Calculated properties

With r2SCAN+rVV10, we obtain for a surface Al atom (bonded to 5 O; 1.6 Å below the adsorbate-free surface's top heavy atom) beside reacted MoF6 (split into F4Mo (on Al and O) and 2 × F (on Al)) on clean α-Al2O3(0001) (adsorbed at a surface density of 0.73 × 10¹⁴ per cm²) (remark: other products may be lower) a d_min(Al–O) of 1.75 Å and a maximum bond distance r_max(Al–O) of 2.09 Å.